First-principles data

Ti3InN (space group Pm-3m) by r2SCAN+rVV10 => mean atomic volume 14.7 Å3/atom
RbGdHf2O6 (space group Cmc2_1, orthorhombic) by r²SCAN => formation energy per atom -3.47 eV/atom
ordered AgTa0.5Nb0.5O3 (space group R3, rhombohedral) by at 0 K, r2SCAN => largest linear electro-optic coefficient at constant strain 49.60 pm/V, clamped n³r along the optimal direction 717.6 pm/V, max. n³r^S/ε (ε parallel to the field) 10.50 pm/V
zinc blende BeSe, temperature: 500 by Boltzmann equation in r2SCAN+rVV10 => directionally averaged lattice thermal conductivity κL at 500 K from the r2SCAN phonon BTE 65.19 W/(m K), κ_lat along the lowest-conductivity axis (T = 500 K, BTE, r²SCAN) 65.19 W/(m K), ratio of maximum to minimum directional lattice thermal conductivity at 500 K from the Boltzmann transport equation with the r2SCAN functional 1.00, r2SCAN BTE mode-averaged phonon linewidth normalized by frequency at 500 K 0.46 %, fraction of the phonon thermal conductivity carried by interband tunneling at 500 K (r2SCAN BTE) 0.36 %
GeB5As4 (space group I-4) by r²SCAN => crystal density 5.17 g/cm^3, E_compound − E_competing phases 165 meV per atom, cohesion energy 4.61 eV/atom, DOS(EF) 0.18 per eV per atom
γ-In2Se3 (space group P61) by r2SCAN+rVV10 => r2SCAN phonon thermal conductivity in the a direction at 300 K from Boltzmann transport theory 1.28 W/(m K), r2SCAN lattice thermal conductivity κL in the b direction at 300 K from the phonon Boltzmann equation 1.28 W/(m K), c-axis κ_lat at 300 K from first-principles Boltzmann transport (r²SCAN) 1.24 W/(m K), κ-weighted median phonon MFP (r2SCAN, BTE, 300 K) 67.0 nm, average LTC at 300 K excluding isotope scattering, from r2SCAN Boltzmann transport calculations 1.28 W/(m K), Γ_4ph/Γ_total of heat-carrying phonons at 300 K (r2SCAN, BTE) 9.1 % [lab value: In2Se3 (α): thermal conductivity = 1.05 W/(m K) (300 K); In2Se3 (β, R-3m): thermal conductivity = 60 W/(m K) (in the basal plane, 35 nm thick layer, micro-Raman with FEA)]
VW2Se2S2 (space group P-1) by r2SCAN+rVV10 => mean atomic volume 17.7 Å3/atom
Ti3Ni2Al (space group Fd-3m, cubic) by GGA-PBEsol => magnetic moment 0.00 μB/atom
Au3TaTe4 (space group P-43m, cubic), temperature: 300 by r2SCAN+rVV10 => largest eigenvalue of κ_lat (r2SCAN, phonon BTE, T = 300 K) 1.82 W/(m K), average LTC at 300 K excluding isotope scattering, from r2SCAN Boltzmann transport calculations 1.83 W/(m K), Γ_4ph/Γ_total of heat-carrying phonons at 300 K (r2SCAN, BTE) 21.0 %, κ-weighted median phonon MFP (r2SCAN, BTE, 300 K) 90.3 nm, r2SCAN phonon thermal conductivity in the a direction at 300 K from Boltzmann transport theory 1.82 W/(m K), r2SCAN lattice thermal conductivity κL in the b direction at 300 K from the phonon Boltzmann equation 1.82 W/(m K)
MnSnSiO6 (space group P312, trigonal) by r2SCAN+U => crystal density 5.74 g/cm^3, E_compound − E_competing phases 49 meV per atom
PdSn4 (space group Ccce, orthorhombic) by r²SCAN => crystal density 8.00 g/cm^3, cohesion energy 3.58 eV/atom, DOS(EF) 0.316 per eV per atom
YSc2N3 (space group P-3m1, trigonal) by HSE => magnetic moment 0.00 μB/atom